First-principles data

Within HSE06, Se at the Cl position (4-fold site) in ordered Rb0.5Li0.5Cl in #63 (1 out of 24) is found to have a theoretical width of the largest electronic gap close to EF of 3.166 eV, a theoretical energy gap between occupied and unoccupied states of 1.746 eV, a net spin magnetisation per cell of 1 μ_B and a maximum spin magnetic moment on a single atom of 0.615 μ_B. Within r2SCAN, S at the Se position (3-fold site) in a sheet of Bi2Se2Te (with 12.5% sulfur) (remark: doubtful) is found to have an E_vac − E_CBM of 4.44 eV. Fe4MnHf5 in #123 was studied in MACE-MPA-0 (machine-learned potential), where its elastic stiffness coefficient c44 equals 81.69 GPa, its Poisson's ratio νH in the Hill approximation equals 0.252, its longitudinal wave speed cL in a polycrystal equals 4.639 km/s, its transverse elastic wave velocity in the polycrystal equals 2.673 km/s and its Debye temperature derived from elastic moduli equals 354.5 K. Within r2SCAN, KLaHfZrO6 in Cm is found to have an electron effective mass of 0.59 m_0. Within PBEsol, a neutral Te vacancy (site 1 of 3) in Cd5ZnSe3Te3 in P3m1 (36-atom cell, from the pure elements) is found to have a formation energy E_f of 2.18 eV. Within LDA, a two-dimensional crystal of MoSnSe4 is found to have a WF of 5.73 eV. Within vdW-DF2, Zn substituting for Cd in K4CdCl6 in R-3c (1 in 4) (remark: doubtful: it includes the strain energy of another functional's geometry) is found to have an energy of substitution of 0.09 eV. Within rVV10, φ-Al10Mn3 is found to have a D(E) averaged from about 0.4 eV below to about 0.4 eV above EF of 0.518 states/eV per atom, a degree of spin polarisation around EF of 8.59 % and a maximum spin magnetic moment on a single atom of 0.762 μ_B. Al3NiRh2 in #123 was studied in PBEsol, where its E_form equals -0.94 eV per atom. A two-dimensional crystal of SnTaS4 in #12 (number of layers: 1) was studied in r2SCAN+D3(BJ) (remark: doubtful), where its WF equals 5.61 eV. Within r2SCAN+rVV10, the (100) surface of CrRu3 in Imm2 (5.3 Å film) (remark: doubtful: it includes the strain energy of another functional's geometry) is found to have a surface energy σ of 3.66 J/m². Within BLYP, NbTaAsP in #8 (remark: doubtful: it includes the strain energy of another functional's geometry) is found to have an E_form of -0.60 eV per atom. Within rMS-RPBEl, GaCdAgTe3(010) in #8 (film thickness 8.9 Å) (remark: doubtful: it includes the strain energy of another functional's geometry) is found to have a surface energy σ of 0.12 J/m². Neutral antisite Si on the Ge sublattice (site 8 of 8) in SnGe8Si3 in #6 (calculated in a cell of 24 atoms) was studied in r2SCAN, where its mean outward NN displacement Δr around the defect equals -0.031 angstrom and its largest host-atom relaxation distance equals 0.038 angstrom. Within PET-OMAD-S (machine-learned potential), ZnCuHf in #189 is found to have a K0 of 128 GPa. Within MS0, MgRb2HF3(100) in #71 (film thickness 6.1 Å) (remark: doubtful: it includes the strain energy of another functional's geometry) is found to have a surface energy σ of 0.39 J/m². Within BLYP, CuNi2Ru(11-20) in #160 (film thickness 7.7 Å) (remark: doubtful) is found to have a WF of 3.91 eV. Within HISS, BiZnBaSb(100) in #139 (film thickness 4.5 Å) is found to have a theoretical band-gap energy of 0.85 eV. A two-dimensional crystal of AsSe2 in #5 (layer count 2) was studied in HSE03 (remark: doubtful), where its ionization potential (IP) equals 5.57 eV. Within rev-vdW-DF2, Zr2Hf2S7Se in #8 (remark: doubtful) is found to have an electron effective mass of 0.56 m_0. Within r2SCAN, the (101) surface of Ag2HgBr4 in I-42m (10.7 Å film) is found to have a mean distance to the closest neighbouring atom of 2.619 angstrom, a z_max − z_min of the slab's atomic positions of 9.628 angstrom and a min. internuclear distance of 2.579 angstrom. Within SOGGA, PuRh3 in Pm-3m (remark: doubtful: it includes the strain energy of another functional's geometry) is found to have an E_form of -0.20 eV per atom. In experiments on it, the formation enthalpy is -198 kJ/mol, or -0.513 eV/atom (298 K, Knudsen effusion mass spectrometry). Nb2WSi6 in C222 was studied in PBEsol, where its atomic volume equals 14.0 Å³ per atom. Within HSE06, the (110) surface of Sr3PbTe4 in P4/mmm (13.1 Å film) is found to have a mean distance to the closest neighbouring atom of 3.229 angstrom, a z_max − z_min of the slab's atomic positions of 10.17 angstrom and a min. internuclear distance of 3.018 angstrom.